First-principles data

| crystal | space group | system | functional | remark | surface energy [J/m2] |
|---|---|---|---|---|---|
| ordered Hf0.75Zr0.25O2 (102) surface | I-42m | - | DFT (r2SCAN) | - | 1.84 |
| Sc4TaRu5 (215) surface | P4/mmm | - | DFT (r2SCAN) | - | 2.40 |
| Zr8O3N (023) surface | P2/m | - | DFT (r2SCAN) | - | 1.99 |
| chalcopyrite AgAlSe2 | I-42d | (110) surface | DFT (r2SCAN) | - | 0.42 |
| TaNb4Ge3 (112) surface | I4/mcm | - | DFT (r2SCAN) | - | 2.10 |
| Li2MgBr4 (100) surface | Cmmm | - | r²SCAN+rVV10 | - | 0.31 |
| stannite Cu2ZnSiTe4 (102) surface | - | - | r²SCAN+rVV10 | - | 0.53 |
| CuCd2AlS4 (110) surface | I-4 | - | DFT (r2SCAN) | - | 0.79 |
| BeSnAsP | Cc | (31-2) surface | DFT (r2SCAN) | - | 0.93 |
| Ca3TeSe2 (130) surface | Immm | - | r²SCAN+rVV10 | - | 0.51 |
| Nb3Sb2Te5 | I-43m | (110) surface | DFT (r2SCAN) | may be polar | 0.85 |
| Zr3Ru (100) surface | I-42m | - | DFT (r2SCAN) | - | 1.74 |
| TaRu3 (110) surface | Pm-3m | - | DFT (r2SCAN) | - | 2.80 |
| CuS2 | Pa-3 | (210) surface | DFT (r2SCAN) | - | 0.45 |
| HfTaRe (103) surface | Imma | - | DFT (r2SCAN) | - | 3.02 |
| Hf5Al3C (21-30) surface | P6_3/mcm | - | DFT (r2SCAN) | - | 2.05 |
| OsAl3 (20-21) surface | P6_3/mmc | - | DFT (r2SCAN) | - | 1.80 |
| germanium(IV) selenide (0001) surface | R-3m | - | r²SCAN+rVV10 | - | 0.16 |
| Pb2Se3 (10-11) surface | P-3m1 | - | r²SCAN+rVV10 | - | 0.30 |
| ordered Sn0.5Ge0.25Si0.25 (114) surface | I-42d | - | DFT (r2SCAN) | may be polar | 0.97 |
| LiBa3Ir2O9 (0001) surface | P6_3/mmc | - | DFT (r2SCAN) | - | 0.64 |
| perovskite calcium zirconium sulfide (101) surface | Pnma | - | r²SCAN+rVV10 | - | 0.83 |
| Ba5Nb2O9(O2) | C2/c | (001) slab | r²SCAN+rVV10 | may be polar | 1.29 |
| Au2HgIn2Sn (01-18) surface | R3m | - | DFT (r2SCAN) | - | 0.60 |